GGA-PBEsol run on a single Ti adatom at an A step (with a square microfacet) of Ag(111) (remark: the same calculation in r2SCAN+rVV10 missed its lab check on barriers; the adatom is metastable, as it's lower once it enters or rearranges the surface) finished: terrace hopping barrier, upper terrace = 0.009 eV, ledge diffusion barrier, hopping at the foot of the step = 0.339 eV, downhill hopping barrier across the step, from the upper edge = 0.774 eV, step-edge (Ehrlich–Schwoebel) barrier for interlayer hopping, descent saddle minus terrace saddle = 0.765 eV, Ea for step descent by exchange (initial state at the upper step edge) = 0.187 eV, ESB for descent by exchange (descent transition state relative to terrace transition state) = 0.178 eV
ωB97M-V/C-PCM//B3LYP-D4 run on the aqueous cleavage of the Si-O bond of Si(OSiH3)(CH3)2-OSiH3 (a cluster model of a low-k organosilicate) by F⁻, 3 further explicit waters, etchant at 1 mol/L, associative path (remark: this method missed its lab check) finished: activation free energy at 25 °C (largest rise from the reactants or any earlier minimum) = 81.2 kJ mol⁻¹, common logarithm of the transition-state theory (TST) rate per bond per second in 1 molar etchant at 25 °C = -1.4